When a surface Al atom (bonded to 9 Al, and to 2 O of the adsorbate; 0.1 Å above the adsorbate-free surface's top heavy atom) beside the adsorbed product of the step O2 → O* + O* (O2 dissociates at its O-O bond) on clean Al(111) surface (surface coverage 0.91 nm⁻²) is calculated with PBEsol ΔSCF on r2SCAN+rVV10 geometries (remark: its lab check passed, but had no case like this; the product may have lower forms), the core-level Al 2p3/2 binding energy (from the Fermi level, calibrated to one measured line) is 73.53 eV and the core-level Al 2p3/2 binding-energy shift (relative to the substrate's own line) is 0.89 eV.
When an Al atom (in C4H10AlO; bonded to O and C, and to 2 O of the surface) of the adsorbed product of the step O-H* + AlMe2(OiPr) → O-AlMe(OiPr)* + CH4 on a-SiO2 with OH coverage of 4.1 nm⁻² (surface coverage 0.69 nm⁻²) is calculated with PBEsol ΔSCF on r2SCAN+rVV10 geometries (remark: its lab check passed, but had no case like this; one small patch, and a learned potential made the glass; the surface is metastable, as it has a lower form; its calibration, in a metal, may not carry over; the product may have lower forms), the core-level Al 2p3/2 binding energy (from the vacuum level of the adsorbate-free surface, calibrated to one measured line) is 79.49 eV.
When a surface Al atom (bonded to 3 N, and to C of the adsorbate; 1.8 Å below the adsorbate-free surface's top heavy atom) beside reacted GaMe3 (split into C2H6Ga (on Al and F) and CH3 (on Al)) on F/AlN(0001) at θ = 0.75 F per surface Al (surface coverage 1.00 nm⁻²) is calculated with r2SCAN ΔSCF on r2SCAN+rVV10 geometries (remark: its lab check passed, but had no case like this; the slab has an unscreened polarization field; the slab's own field lowers the top's lines by roughly 0.55 eV against the substrate's; its calibration, in a metal, may not carry over; other products may be lower), the core-level Al 2p3/2 binding energy (from the vacuum level of the adsorbate-free surface, calibrated to one measured line) is 80.51 eV.
When a surface Al atom (bonded to 4 O, and to Cl of the adsorbate; 1.0 Å below the adsorbate-free surface's top heavy atom) beside reacted BCl3 (split into BCl2 (on Al and O) and Cl (on Al)) on bare, unpassivated amorphous Al2O3 (surface coverage 0.90 nm⁻²) is calculated with HSE06 ΔSCF on r2SCAN+rVV10 geometries (remark: its lab check passed, but had no case like this; one small patch, and a learned potential made the glass; its calibration, in a metal, may not carry over; other products may be lower), the core-level Al 2p3/2 binding energy (from the vacuum level of the adsorbate-free surface, calibrated to one measured line) is 80.57 eV.